## Ti₂SiGe(010) surface (space group C2/m, #12), film 5.5 angstroms in thickness
DFT-PBE results
work function: 4.0 eV

## PtNiSi₂(100) surface (space group Pmn2₁, #31), film 7.0 angstroms in thickness
RPBE results
work function: 4.7 eV

## orthorhombic PtSi (space group Pnma), (001) surface, 14.8 Å film
DFT-PBEsol results
work function: 4.8 eV
expt.: PtSi (Pnma): work function = 4.97 eV

## PdNiGeSi (space group Pmn21), (100) surface, 7.0 Å film
DFT-PBE results
work function: 4.5 eV

## rock-salt YSb (space group Fm-3m), (001) surface, 18.6 Å film
WC results
work function: 4.2 eV

## PdNi₃(110) surface (space group Pmmm, #47), film 4.1 angstroms in thickness
WC results
work function: 5.0 eV

## indium metal (In), (001)-oriented film, ≈9-Å-thick layer
DFT-PBEsol results
work function: 4.1 eV

## Al₂Cu(10-10) surface (space group P-3m1, #164), film 7.4 angstroms in thickness
DFT-PBEsol results
work function: 4.1 eV

## tantalum monoarsenide (TaAs) (space group I4₁md, #109), (100) surface plane, film 5.2 angstroms in thickness
DFT-HSE06 results
work function: 4.7 eV

## TiGeSb(100) surface (space group P4/nmm, #129), film 5.5 angstroms in thickness
DFT-PBE results
work function: 4.2 eV

## AgAl(11-20) surface (space group R-3m, #166), film 10.2 angstroms in thickness
WC results
work function: 4.1 eV

## MnVO₄(100) surface (space group Cmmm, #65), film 9.5 angstroms in thickness
DFT-PBE results
work function: 6.4 eV

## Ag₃Ge(11-20) surface (space group P-6m2, #187), film 5.7 angstroms in thickness
DFT (LDA) results
work function: 4.7 eV

## AlCu(10-10) surface (space group R-3m, #166), film 7.1 angstroms in thickness
PBE+rVV10L results
work function: 4.3 eV

## B2 ruthenium monoaluminide(110) surface (space group Pm-3m, #221), film 4.2 angstroms in thickness
DFT (LDA) results
work function: 5.0 eV

## β-MoGe2 (space group I4/mmm), (110) surface, 9.4 Å film
DFT-PBE results
work function: 4.3 eV

## Hf₄S₃Te₅, 2D slab
DFT-HSE06 results
remark: doubtful: the step to a band edge, which was taken from another method's bands, may not hold here
work function: 4.8 eV

## PtAl, (001) film, about 10 Å thick
WC results
work function: 4.6 eV

## D0a Cu₃Al(100) surface, film 6.4 angstroms in thickness
DFT-PBE results
work function: 4.7 eV

## HfTaS₂Te₂ (space group P2/m, #10), 2D slab, number of layers: 2
DFT-PBE results
work function: 4.7 eV

## WMoSi₄(100) surface (space group C2/m, #12), film 7.8 angstroms in thickness
DFT (LDA) results
work function: 4.6 eV

## AsPTe3, neutral Te vacancy (next to 3 P) in a sheet, 30-atom cell
revPBE+D3(BJ) results
remark: doubtful: the k-mesh, or the interpolation on it, may be too coarse
work function: 3.8 eV

## TiSn₂Se₆ (space group C2/m, #12), 2D slab, thickness 1 layer
PBE+D3(BJ) results
work function: 5.6 eV

## iridarsenite (IrAs2) (space group P21/c), (001) surface, 11.4 Å film
HSEsol results
work function: 5.0 eV